Task: estimate the r2SCAN-L result for AgCd3Sc8 in #12 (remark: doubtful: it includes the strain energy of another functional's geometry).
Answer: alloy formation enthalpy from the I4/mmm parent compounds Sc2Cd and Sc2Ag 9.447 meV per atom